First-principles data

According to PBEsol ΔSCF on r2SCAN+rVV10 geometries, a surface Ir atom (bonded to 9 Ir, and to Si of the adsorbate; 0.1 Å above the adsorbate-free surface's top heavy atom; one of 3 alike) beside reacted Si2Cl6 (split into Cl2Si (on Ir), Cl3Si (on Ir) and Cl (on Ir)) on clean Ir(111) (0.98 nm⁻² coverage) (remark: its lab check passed, but had no case like this; other products may be lower) has a core-level Ir 4f7/2 binding energy (from the Fermi level, calibrated to one measured line) of 60.46 eV and a core-level Ir 4f7/2 binding-energy shift (relative to the substrate's own line) of -0.34 eV.
At the PBE0-D3(BJ) level, the gas-phase reaction GeH3(OtBu) → GeH2 + tBuOH (remark: not checked against measurements) shows an activation enthalpy at 298 K (one step) of 221.3 kJ/mol and an activation entropy at 298 K and 1 bar (one step) of 2 J/(mol K).
According to HSE06 ΔSCF on r2SCAN+rVV10 geometries, an O atom (in C4H12HfO4; bonded to C and Hf; O-C 1.40 Å, O-Hf 1.95 Å) of reacted Hf(OMe)4 (inserted into a surface Ge-Si bond) on (2×1)-reconstructed Si0.5Ge0.5(100) with each dimer atom capped by a single H (0.82 nm⁻² coverage) (remark: not checked against measurements; one random arrangement of the alloy; other products may be lower) has a core-level O 1s binding-energy shift (relative to O bonded to C and Hf in gaseous Hf(OMe)4) of -0.99 eV.
At the B3LYP-D4/C-PCM with no outer waters level, aqueous [Ag(C2H2N3)(H2O)] (linear, singlet, ligand bound by 1 ring N; ligand, in any protonation state: 1,2,4-triazole) shows a bond length from Ag to the ligand's ring N of 2.077 Å and a bond length from Ag to water of 2.173 Å.
At the PBEsol on r2SCAN+rVV10 geometries level, an isolated slab with 6 metal-atom layers built from bulk P42/nmc Hf0.5Zr0.5O2 in the (110) orientation (indexed with a = 3.6 Å, b = 3.6 Å, c = 5.2 Å, alternating Hf/Zr layers, coverage of 1 HCl per 26 Å² surface cell on each side) (remark: not checked against measurements) shows an energy of the crystal that it was cut from relative to the bulk monoclinic (P21/c) phase of 106.6 meV per cation.
According to transition-state theory on HSE06-D3(BJ)//r2SCAN+rVV10, the reaction C-H* + RuO4 → C-(RuO4·H)* at a full inhibitor layer of (dimethylamino)trimethylsilane (bound by SiMe3(NMe2) + H* → SiC3H9* + C2H7N; 0.7 per nm²) on methyl-functionalized amorphous SiO2 (model of SiOCH) with 2.8 Si-CH3/nm² and 1.4 OH/nm² (10 Pa gas pressure, 1.45 nm² cell) (remark: not checked against measurements; one patch of a glass that a learned potential made; the slab may have a lower form; with estimated vibrations) has a Arrhenius activation energy of the reaction from the adsorbed state (250 °C) of 1.25 eV, a log10 of the rate constant of the reaction from the adsorbed state in s⁻¹ (250 °C) of -0.3, a log10 of the reverse rate constant in s⁻¹ (250 °C) of -8.1 and a log10 of the forward rate per site in s⁻¹, ignoring the reverse reaction (250 °C) of -5.9.
According to DFT (r2SCAN), the O-B pair (O_C–B_C) in 4H-silicon carbide [No. 186] (4H stacking, Q = +1 e, at C positions with 4-fold (1.89 Å) and 4-fold (1.88–1.90 Å) Si coordination) has a Bader charge of C (one atom 3.8 Å from the defect's centre) of -2.73 e, a Bader charge of C (mean over 2 atoms 4.0 Å from the defect's centre) of -2.73 e and a Bader charge of C (mean over 2 atoms 4.4 Å from the defect's centre) of -2.73 e.
According to hybrid DFT (HSE06), Mn replacing Hf in baddeleyite-type hafnium oxide (charge -1, spin 2, about C1 symmetry, nucleus: Mn with 6 O at 1.88 to 2.26 Å, part of the defect and with the most spin) (remark: not checked against measurements) has a quadrupole coupling eQVzz/h of ⁵⁵Mn of -57.2 MHz and a field-gradient asymmetry η of 0.18.
According to r2SCAN-D4//ωB97X-D3(BJ), the gas-phase dissociative ionization e⁻ + ZrCp(NH2) → ZrCp + NH2⁺ + 2 e⁻ (remark: not checked against measurements; a ground state's spin is unsure) has a thermochemical threshold energy at 0 K of 15.30 eV.
According to HSE06 + a hydrogenic model with r2SCAN's band mass, interstitial Cu in wurtzite CdSe [P63mc] (remark: a lower state may be missing; spin-orbit coupling matters here, and is left out; less sure for a partly filled d or f shell; this method missed its lab check) has a transition level above valence band (+1/0) of 1.57 eV and a transition level below conduction band (+1/0) of 0.02 eV.
At the HSE06 band edges on the r2SCAN+rVV10 line-up level, (0001)-oriented wurtzite Al0.75Sc0.25N between shorted (111)-oriented copper electrodes (single-domain ordered-alloy slab with 8 cation planes, minority cations forming zigzag chains, fcc copper strained to fit the slab, atomically abrupt interfaces) (remark: this method missed its lab check) shows an electron barrier (interface that the polarization points away from) of 2.46 eV, an electron barrier (interface that the polarization points toward) of 2.53 eV, a hole barrier (interface that the polarization points away from) of 2.57 eV and a hole barrier (interface that the polarization points toward) of 2.50 eV.
At the ωB97M-V//ωB97X-D3(BJ) level, gaseous FeI(CO)3⁺ (quintet, cation of: tricarbonyliodoiron) (remark: a ground state's spin is unsure) shows an electronic energy of the triplet relative to the quintet of 0.32 eV.
At the rev-vdW-DF2 level, SiBr3N(CH3)2 on Si-terminated C54-TiSi2(111) shows a C-N bond length within the adsorbate of 1.47 Å, a N-Si bond length within the adsorbate of 1.73 Å and a longest Si-Br bond length within the adsorbate of 2.23 Å.
According to BEEF-vdW on rescaled rev-vdW-DF2 geometries, B diffusion toward the bulk at the Pt(111) surface (2.1 × 10¹⁴ B atoms/cm², migration from the most favorable site no deeper than 2.15 Å to the most favorable one 2.15–4.3 Å deep) (remark: not checked against measurements) has an overall barrier (without zero-point energy) of 1.87 eV.
According to RPBE//rev-vdW-DF2, the reaction TaCl5* + SiI3* → TaCl4* + SiClI3* on Si-terminated TaSi2(10-12) (remark: this method puts whole depositions too far uphill) has a reaction energy (each species adsorbed separately) of 0.65 eV.
At the r2SCAN with half a core hole level, an O atom (neighbours Ga at 1.81 Å (which has 4 O), Zn at 1.96 Å (4 O), In at 2.11 Å (5 O)) in amorphous In-Ga-Zn oxide (In:Ga:Zn = 1:3:2) (defect-free, quenched sample 2, 1 eV broadening, energy scale calibrated to ZnO's measured peak) (remark: such values missed their lab check; a learned potential made the glass) shows an onset of the O K-edge absorption (where the cross-section reaches 0.25 Mb) of 532.11 eV, a centroid of the O K-edge absorption (over 528 to 548 eV) of 539.11 eV, a peak energy of the O K-edge absorption (1st of 4 peaks) of 535.8 eV, a peak energy of the O K-edge absorption (2nd of 4 peaks) of 538.0 eV, a peak energy of the O K-edge absorption (3rd of 4 peaks) of 539.3 eV and a peak energy of the O K-edge absorption (4th of 4 peaks) of 541.0 eV.